First-principles data

When gaseous GaCl3(py) (name: trichloro(pyridine)gallium) is calculated with ωB97M-V without VV10//ωB97X-D3(BJ) (remark: not checked against measurements), the isotropic static electronic polarizability is 19.6 Å3.